| Crystal | Symmetry | Functional | λ_dip (reflectance) [nm] | Reflectance at the local minimum of the reflection spectrum [%] |
|---|---|---|---|---|
| Sr2CaSnN | P4/mmm | r2SCAN+rVV10 | 560 | 20 |
| rhombohedral Ca₄Au₃Sn | R3̄m, No. 166 | r²SCAN | 390 | 29 |